When ScPdCu3Ni (R3m) is calculated with MS2 (remark: doubtful: it includes the strain energy of another functional's geometry), the mixing energy relative to ScPdNi4 and ScPdCu4 in the F-43m structure is -8.378 meV/atom.